First-principles data

RPBE on rescaled r2SCAN geometries predicts that O trapped at a vacancy of Si in ZrSi2 (Cmcm) (the lowest of the inequivalent Si sites, O next to 1 Si and 2 Zr) (remark: not checked against measurements) has an E_b of interstitial O to the vacancy (no ZPE, E_b > 0 for attraction) of 1.14 eV and an E_b(O–vacancy) for interstitial O (positive = bound, incl. r²SCAN ZPE) of 1.16 eV. RPBE on rescaled r2SCAN geometries gives oxygen trapped by the tantalum vacancy in Ta2C (P-3m1) (O next to 5 Ta and 1 C, host C displaced off the lattice sites) (remark: not checked against measurements) an E_b of interstitial O to the vacancy (no ZPE, E_b > 0 for attraction) of 1.50 eV and an E_b(O–vacancy) for interstitial O (positive = bound, incl. r²SCAN ZPE) of 1.54 eV. r2SCAN gives oxygen trapped by the aluminum vacancy in PtAl2 (Fm-3m) (O next to 3 Al, one Pt atom moved from its own site to a site of Al) (remark: not checked against measurements; the lowest interstitial has a host atom off its site, which may take a high barrier to reach; in the undisturbed crystal it would dissolve less, bind to vacancies more strongly and perhaps move faster) an E_b of interstitial O to the vacancy (no ZPE, E_b > 0 for attraction) of 0.29 eV and a ZPE-corrected binding energy of interstitial oxygen to the vacancy (positive for attraction) of 0.29 eV.